Simulation summary

Compound; Space group; Functional; Remark; Formation energy per atom [eV/atom]; measured
trigonal Mo3NbSe6Te2; #156; r2SCAN+D3(BJ); -; -0.68; -
Li2MgI4; Cmmm; DFT (r2SCAN); -; -1.45; -
CsCl-type LaSb; -; rVV10; doubtful: it includes the strain energy of another functional's geometry; -0.99; LaSb (NaCl type, Fm-3m): formation enthalpy = -70.8 kcal/mol, or -1.54 eV/atom
Mo3S5Se; R3; r2SCAN+rVV10; -; -0.82; -